- N2 interstitial in melt-quenched amorphous InGaZnO4 (quench rate: 3 K/ps): DFT (r2SCAN) (remark: a learned potential made the glass; not checked against measurements; a lower hop is often missed; one hop doesn't show how mobile it is) standard deviation over sites beside voids of the lowest single-hop barrier (charge 0, N2 moves to another place) 0.68 eV